Calculated properties

* TaCl₄ on Al-terminated Al₃Ta(110): detailed balance with unit sticking on rev-vdW-DF2 (remark: this method missed its lab check on binding energies; the program warned about an electronic state) log10 of the desorption rate constant in s⁻¹ (200 °C) -16.5, log10 of the desorption rate constant in s⁻¹ (300 °C) -10.5, log10 of the desorption rate constant in s⁻¹ (400 °C) -6.3
* RuO₄(ads) on Ru(0001): detailed balance with unit sticking on rev-vdW-DF2 (remark: this method missed its lab check on binding energies; some starts fell apart, so it may be short-lived) log10 of the desorption rate constant in s⁻¹ (200 °C) -33.4, log10 of the desorption rate constant in s⁻¹ (300 °C) -24.8, log10 of the desorption rate constant in s⁻¹ (400 °C) -18.8
* Hacac/Cu(111), Hacac: acetylacetone (enol): detailed balance with unit sticking on rev-vdW-DF2 (remark: this method missed its lab check on binding energies) log10 of the desorption rate constant in s⁻¹ (200 °C) 10.8, log10 of the desorption rate constant in s⁻¹ (300 °C) 11.7, log10 of the desorption rate constant in s⁻¹ (400 °C) 12.3
* adsorbed CH₂CCHCCH on Ni–Si-terminated NiSi(010) (lattice constants ordered b < a < c): detailed balance with unit sticking on rev-vdW-DF2 (remark: this method missed its lab check on binding energies) log10 of the desorption rate constant in s⁻¹ (200 °C) -26.2, log10 of the desorption rate constant in s⁻¹ (300 °C) -17.9, log10 of the desorption rate constant in s⁻¹ (400 °C) -12.2
* SiH₃F on Si-terminated NbSi₂(101̄2): detailed balance with unit sticking on optB88-vdW//rev-vdW-DF2 (remark: the same calculation in rev-vdW-DF2 missed its lab check on binding energies; some starts fell apart, so it may be short-lived) log10 of the desorption rate constant in s⁻¹ (200 °C) 8.0, log10 of the desorption rate constant in s⁻¹ (300 °C) 9.5, log10 of the desorption rate constant in s⁻¹ (400 °C) 10.6
* CH₃I on the Al-terminated (001) surface of θ-phase CuAl₂: detailed balance with unit sticking on r2SCAN+rVV10//rev-vdW-DF2 (remark: the same calculation in rev-vdW-DF2 missed its lab check on binding energies) log10 of the desorption rate constant in s⁻¹ (200 °C) 9.6, log10 of the desorption rate constant in s⁻¹ (300 °C) 10.4, log10 of the desorption rate constant in s⁻¹ (400 °C) 10.9
* H₂O(ads) on Rh(211): detailed balance with unit sticking on rev-vdW-DF2 (remark: this method missed its lab check on binding energies) log10 of the desorption rate constant in s⁻¹ (200 °C) 8.3, log10 of the desorption rate constant in s⁻¹ (300 °C) 9.3, log10 of the desorption rate constant in s⁻¹ (400 °C) 10.0
* CH₂CCCCH₂ adsorbed on CoSi₂(110) exposing both Co and Si atoms: detailed balance with unit sticking on r2SCAN+rVV10//rev-vdW-DF2 (remark: the same calculation in rev-vdW-DF2 missed its lab check on binding energies) log10 of the desorption rate constant in s⁻¹ (200 °C) -19.3, log10 of the desorption rate constant in s⁻¹ (300 °C) -12.5, log10 of the desorption rate constant in s⁻¹ (400 °C) -7.8
* NH3 adsorbed on Mo(111): detailed balance with unit sticking on r2SCAN+rVV10//rev-vdW-DF2 (remark: the same calculation in rev-vdW-DF2 missed its lab check on binding energies) log10 of the desorption rate constant in s⁻¹ (200 °C) 3.1, log10 of the desorption rate constant in s⁻¹ (300 °C) 5.1, log10 of the desorption rate constant in s⁻¹ (400 °C) 6.5
* AlCl₂F on Al-terminated Al₃Ti(110): detailed balance with unit sticking on RPBE//rev-vdW-DF2 (remark: the same calculation in rev-vdW-DF2 missed its lab check on binding energies) log10 of the desorption rate constant in s⁻¹ (200 °C) 3.2, log10 of the desorption rate constant in s⁻¹ (300 °C) 5.5, log10 of the desorption rate constant in s⁻¹ (400 °C) 7.2
* SiF₄ adsorbate on a Mo/Si-terminated (110) slab of tetragonal MoSi₂: detailed balance with unit sticking on r2SCAN+rVV10//rev-vdW-DF2 (remark: the same calculation in rev-vdW-DF2 missed its lab check on binding energies) log10 of the desorption rate constant in s⁻¹ (200 °C) 11.4, log10 of the desorption rate constant in s⁻¹ (300 °C) 11.9, log10 of the desorption rate constant in s⁻¹ (400 °C) 12.2
* adsorbed cyclo-CH₂CH₂CH₂CHCH on the (111) surface of iridium: detailed balance with unit sticking on rev-vdW-DF2 (remark: this method missed its lab check on binding energies) log10 of the desorption rate constant in s⁻¹ (200 °C) 2.0, log10 of the desorption rate constant in s⁻¹ (300 °C) 4.8, log10 of the desorption rate constant in s⁻¹ (400 °C) 6.7
* RuI₃ on Al-terminated RuAl(100): detailed balance with unit sticking on r2SCAN+rVV10//rev-vdW-DF2 (remark: the same calculation in rev-vdW-DF2 missed its lab check on binding energies; some starts fell apart, so it may be short-lived) log10 of the desorption rate constant in s⁻¹ (200 °C) -36.9, log10 of the desorption rate constant in s⁻¹ (300 °C) -27.3, log10 of the desorption rate constant in s⁻¹ (400 °C) -20.6
* PtF₅(ads) on Pt(111): detailed balance with unit sticking on RPBE//rev-vdW-DF2 (remark: the same calculation in rev-vdW-DF2 missed its lab check on binding energies) log10 of the desorption rate constant in s⁻¹ (200 °C) -5.0, log10 of the desorption rate constant in s⁻¹ (300 °C) -1.1, log10 of the desorption rate constant in s⁻¹ (400 °C) 1.7
* CH3I adsorbed on Si-terminated Mo3Si(110): detailed balance with unit sticking on rev-vdW-DF2 (remark: this method missed its lab check on binding energies) log10 of the desorption rate constant in s⁻¹ (200 °C) 7.8, log10 of the desorption rate constant in s⁻¹ (300 °C) 9.0, log10 of the desorption rate constant in s⁻¹ (400 °C) 9.8
* Si₃H₈ on Si-terminated TiSi(210) (b < c < a setting): detailed balance with unit sticking on r2SCAN+rVV10//rev-vdW-DF2 (remark: the same calculation in rev-vdW-DF2 missed its lab check on binding energies; an adsorbate has partly split) log10 of the desorption rate constant in s⁻¹ (200 °C) -5.8, log10 of the desorption rate constant in s⁻¹ (300 °C) -1.4, log10 of the desorption rate constant in s⁻¹ (400 °C) 1.7
* cyclo[CH2CH2CH2CH2CH2CH2] adsorbed on Si-terminated tetragonal WSi2(112): detailed balance with unit sticking on optB88-vdW//rev-vdW-DF2 (remark: the same calculation in rev-vdW-DF2 missed its lab check on binding energies) log10 of the desorption rate constant in s⁻¹ (200 °C) 9.7, log10 of the desorption rate constant in s⁻¹ (300 °C) 10.6, log10 of the desorption rate constant in s⁻¹ (400 °C) 11.2
* adsorption system AlH₃(N(CH₃)₃) on tungsten (110): detailed balance with unit sticking on optB88-vdW//rev-vdW-DF2 (remark: the same calculation in rev-vdW-DF2 missed its lab check on binding energies) log10 of the desorption rate constant in s⁻¹ (200 °C) -20.6, log10 of the desorption rate constant in s⁻¹ (300 °C) -14.0, log10 of the desorption rate constant in s⁻¹ (400 °C) -9.3
* SiCl₃N(C(CH₃)(NCH₃))(CH₃) adsorbed on a cobalt/silicon-terminated CoSi(100) slab: detailed balance with unit sticking on r2SCAN+rVV10//rev-vdW-DF2 (remark: the same calculation in rev-vdW-DF2 missed its lab check on binding energies; a lower, chelated state may have been missed; the slab's lower magnetic state isn't used) log10 of the desorption rate constant in s⁻¹ (200 °C) 4.2, log10 of the desorption rate constant in s⁻¹ (300 °C) 6.8, log10 of the desorption rate constant in s⁻¹ (400 °C) 8.7
* SiF₄ on Si-terminated MnP-type RhSi(011), axes b < a < c: detailed balance with unit sticking on r2SCAN+rVV10//rev-vdW-DF2 (remark: the same calculation in rev-vdW-DF2 missed its lab check on binding energies) log10 of the desorption rate constant in s⁻¹ (200 °C) 12.1, log10 of the desorption rate constant in s⁻¹ (300 °C) 12.4, log10 of the desorption rate constant in s⁻¹ (400 °C) 12.7
* AlH2(EtCp) adsorbed on Al/Ir-terminated IrAl(110): detailed balance with unit sticking on RPBE//rev-vdW-DF2 (remark: the same calculation in rev-vdW-DF2 missed its lab check on binding energies; a bond is so stretched that an adsorbate may be little more than its pieces; a pose with a barely broken bond is lower; some starts fell apart, so it may be short-lived) log10 of the desorption rate constant in s⁻¹ (200 °C) -1.3, log10 of the desorption rate constant in s⁻¹ (300 °C) 2.1, log10 of the desorption rate constant in s⁻¹ (400 °C) 4.4
* CH₃NCH₂(ads) on Co(0001): detailed balance with unit sticking on optB88-vdW//rev-vdW-DF2 (remark: the same calculation in rev-vdW-DF2 missed its lab check on binding energies) log10 of the desorption rate constant in s⁻¹ (200 °C) 3.3, log10 of the desorption rate constant in s⁻¹ (300 °C) 5.8, log10 of the desorption rate constant in s⁻¹ (400 °C) 7.5
* AlH2Cp adsorbed on Al/Rh-terminated RhAl(110): detailed balance with unit sticking on r2SCAN+rVV10//rev-vdW-DF2 (remark: the same calculation in rev-vdW-DF2 missed its lab check on binding energies; some starts fell apart, so it may be short-lived) log10 of the desorption rate constant in s⁻¹ (200 °C) -21.2, log10 of the desorption rate constant in s⁻¹ (300 °C) -14.2, log10 of the desorption rate constant in s⁻¹ (400 °C) -9.3
* CH₃I adsorbed on Al₃Sc(111) exposing both Al and Sc atoms: detailed balance with unit sticking on rev-vdW-DF2 (remark: this method missed its lab check on binding energies) log10 of the desorption rate constant in s⁻¹ (200 °C) 7.3, log10 of the desorption rate constant in s⁻¹ (300 °C) 8.6, log10 of the desorption rate constant in s⁻¹ (400 °C) 9.4
* Al(CH3CH(CH2)CH3)2(CH3CH(CH3)O) adsorbed on Al-terminated γ-TiAl(110): detailed balance with unit sticking on rev-vdW-DF2 (remark: this method missed its lab check on binding energies; some starts fell apart, so it may be short-lived) log10 of the desorption rate constant in s⁻¹ (200 °C) -1.5, log10 of the desorption rate constant in s⁻¹ (300 °C) 2.2, log10 of the desorption rate constant in s⁻¹ (400 °C) 4.8
* CH₂CCCCH₂ on CsCl-structured RuSi(110), mixed Ru/Si termination: detailed balance with unit sticking on rev-vdW-DF2 (remark: this method missed its lab check on binding energies) log10 of the desorption rate constant in s⁻¹ (200 °C) -6.6, log10 of the desorption rate constant in s⁻¹ (300 °C) -2.1, log10 of the desorption rate constant in s⁻¹ (400 °C) 1.0
* CH₂NH adsorbed on HfN(100) exposing both Hf and N atoms: detailed balance with unit sticking on rev-vdW-DF2 (remark: this method missed its lab check on binding energies) log10 of the desorption rate constant in s⁻¹ (200 °C) -3.7, log10 of the desorption rate constant in s⁻¹ (300 °C) -0.1, log10 of the desorption rate constant in s⁻¹ (400 °C) 2.3
* CH3CH2CH3 adsorbed on Si-terminated Mo5Si3(110): detailed balance with unit sticking on rev-vdW-DF2 (remark: this method missed its lab check on binding energies) log10 of the desorption rate constant in s⁻¹ (200 °C) 11.9, log10 of the desorption rate constant in s⁻¹ (300 °C) 12.3, log10 of the desorption rate constant in s⁻¹ (400 °C) 12.6
* SiCl₂ on the Si/Ti-terminated C54 TiSi₂(131) surface (a < b < c setting): detailed balance with unit sticking on RPBE//rev-vdW-DF2 (remark: the same calculation in rev-vdW-DF2 missed its lab check on binding energies; some starts fell apart, so it may be short-lived) log10 of the desorption rate constant in s⁻¹ (200 °C) -8.8, log10 of the desorption rate constant in s⁻¹ (300 °C) -4.3, log10 of the desorption rate constant in s⁻¹ (400 °C) -1.1
* CO₂ adsorbed on TiN(100) exposing both N and Ti atoms: detailed balance with unit sticking on rev-vdW-DF2 (remark: this method missed its lab check on binding energies) log10 of the desorption rate constant in s⁻¹ (200 °C) 7.8, log10 of the desorption rate constant in s⁻¹ (300 °C) 9.4, log10 of the desorption rate constant in s⁻¹ (400 °C) 10.4
* MoH2Cp2 adsorbed on Mo/N-terminated β-Mo2N(001): detailed balance with unit sticking on optB88-vdW//rev-vdW-DF2 (remark: the same calculation in rev-vdW-DF2 missed its lab check on binding energies) log10 of the desorption rate constant in s⁻¹ (200 °C) -23.0, log10 of the desorption rate constant in s⁻¹ (300 °C) -15.7, log10 of the desorption rate constant in s⁻¹ (400 °C) -10.7
* CH₄ adsorbed on NiAl(110) exposing both Al and Ni atoms: detailed balance with unit sticking on r2SCAN+rVV10//rev-vdW-DF2 (remark: the same calculation in rev-vdW-DF2 missed its lab check on binding energies) log10 of the desorption rate constant in s⁻¹ (200 °C) 11.6, log10 of the desorption rate constant in s⁻¹ (300 °C) 11.6, log10 of the desorption rate constant in s⁻¹ (400 °C) 11.6